Calculated properties

an isolated pair of neutral N and Mo atoms (lowest electronic state found, classical scattering by the repulsive part of the potential, by centre-of-mass energy) was studied in scalar-relativistic CCSD(T) (remark: not checked against measurements), where its diffusion cross section at 100 eV equals 2.44 Å², its diffusion cross section at 300 eV equals 1.52 Å² and its diffusion cross section at 1000 eV equals 0.742 Å². an isolated system of one neutral calcium atom and one neutral iodine atom (lowest electronic state found, classical scattering by the repulsive part of the potential, by centre-of-mass energy) was studied in scalar-relativistic MP2 (remark: not checked against measurements), where its diffusion cross section at 100 eV equals 5.13 Å², its diffusion cross section at 300 eV equals 2.99 Å², its diffusion cross section at 1000 eV equals 1.47 Å² and its diffusion cross section at 3000 eV equals 0.730 Å². Within scalar-relativistic ωB97M-V, an isolated system of one neutral magnesium atom and one neutral mercury atom (lowest electronic state found, classical scattering by the repulsive part of the potential, by centre-of-mass energy) (remark: not checked against measurements) is found to have a diffusion cross section at 100 eV of 4.06 Å², a diffusion cross section at 300 eV of 2.45 Å², a diffusion cross section at 1000 eV of 1.25 Å² and a diffusion cross section at 3000 eV of 0.623 Å². an isolated pair of neutral Ca and Cs atoms (lowest electronic state found, classical scattering by the repulsive part of the potential, by centre-of-mass energy) was studied in scalar-relativistic PBE0 (remark: not checked against measurements), where its diffusion cross section at 100 eV equals 5.25 Å², its diffusion cross section at 300 eV equals 3.04 Å², its diffusion cross section at 1000 eV equals 1.49 Å² and its diffusion cross section at 3000 eV equals 0.737 Å². Within scalar-relativistic CCSD(T), an isolated system of one neutral technetium atom and one neutral lanthanum atom (lowest electronic state found, classical scattering by the repulsive part of the potential, by centre-of-mass energy) (remark: not checked against measurements) is found to have a diffusion cross section at 100 eV of 5.07 Å² and a diffusion cross section at 300 eV of 3.44 Å². Within scalar-relativistic LDA, an isolated system of one neutral iodine atom and one neutral lutetium atom (lowest electronic state found, classical scattering by the repulsive part of the potential, by centre-of-mass energy) (remark: not checked against measurements) is found to have a diffusion cross section at 100 eV of 5.74 Å², a diffusion cross section at 300 eV of 3.64 Å², a diffusion cross section at 1000 eV of 2.06 Å² and a diffusion cross section at 3000 eV of 1.16 Å². an isolated system of one neutral boron atom and one neutral rhodium atom (lowest electronic state found, classical scattering by the repulsive part of the potential, by centre-of-mass energy) was studied in scalar-relativistic MP2 (remark: not checked against measurements), where its diffusion cross section at 100 eV equals 2.25 Å², its diffusion cross section at 300 eV equals 1.34 Å², its diffusion cross section at 1000 eV equals 0.619 Å² and its diffusion cross section at 3000 eV equals 0.269 Å². Within scalar-relativistic PBE0, an isolated system of one neutral titanium atom and one neutral iron atom (lowest electronic state found, classical scattering by the repulsive part of the potential, by centre-of-mass energy) (remark: not checked against measurements) is found to have a diffusion cross section at 100 eV of 2.77 Å², a diffusion cross section at 300 eV of 1.76 Å², a diffusion cross section at 1000 eV of 0.987 Å² and a diffusion cross section at 3000 eV of 0.498 Å².